the hexagonal YPdSn (101̄1) surface (P6̄2m, no. 189) was studied in DFT-r2SCAN, where its surface energy equals 1.25 J/m2.

Within r2SCAN+rVV10, triclinic Li₄GaF₇ (P1̄, no. 2) is found to have a net magnetic moment of 0.00 μB/atom.

Within r2SCAN+rVV10, orthorhombic Sc₅As₄Te (Immm, no. 71) is found to have a volume of 21.2 Å³/atom.

BaSr4O5 (C2/m) was studied in r2SCAN+rVV10, where its formation energy equals -2.98 eV/atom.

Within DFT-r2SCAN, LiCu7Sb8F48 (Fm-3m) is found to have a calculated band gap of 0.00 eV.

Within DFT-r2SCAN, Sc4TaN5 (P63/mmc) is found to have a volume of 11.1 Å³/atom.

tetragonal CaPbTe₂ (I4₁/amd, no. 141) was studied in r2SCAN+rVV10, where its volume equals 33.4 Å³/atom.

Within DFT-r2SCAN, LaNi2SnSb (P4/nmm) is found to have a mean energy of a set of vacancies of 1.42 eV.

hexagonal YGaO3 (P63cm) was studied in DFT-HSE06, where its calculated band gap equals 4.74 eV.

Within DFT-r2SCAN, ZrWSi (Pnma) is found to have a resistivity at 300 K of a square wire 8 nm wide in r2SCAN of 43.7 μΩ cm.

tetragonal PbBe₃₅(CN₂)₃₆ (I4̄2m, no. 121) was studied in DFT-r2SCAN, where its formation energy equals -0.51 eV/atom.

Within DD-r2SCANH with spin-orbit coupling, La2Pd2O7 (Fd-3m) is found to have a calculated band gap of 1.79 eV.